{"formula": "low-density amorphous InGaZnO₄ (4.75 g/cm³)", "case": "O atom (neighbours Ga at 1.86 Å (which has 4 O), Zn at 2.06 Å (3 O), Zn at 2.09 Å (4 O), In at 2.20 Å (4 O); 6.91 Å from the defect) at an O vacancy (charge +1; the missing O was bonded to 1 In, 1 Ga and 2 Zn; nearest metals Ga at 2.0 Å, In at 2.1 Å, Zn at 2.7 Å, Zn at 2.8 Å and In at 3.3 Å)", "xc": "LAK on r2SCAN geometries", "remark": "a learned potential made the glass; this form is never the stable one in HSE06", "spin-up minus spin-down s-electron count in the atomic PAW sphere [electrons]": 0.008, "p spin population ρp inside the atom's PAW sphere [electrons]": 0.052}